Q: What does DFT (LDA) give for a neutral In-on-Ga antisite in CuAu-ordered InGaSb2 (P-4m2) (32-atom cell, from the pure elements) (remark: doubtful: it includes the strain energy of another functional's geometry)?
A: The E_form is -0.18 eV.

Task: estimate the MACE-MPA-0 (machine-learned potential) result for a substitutional Zn atom (ZnP) in a sheet of elemental phosphorus (1 in 32).
Answer: substitutional energy 0.17 eV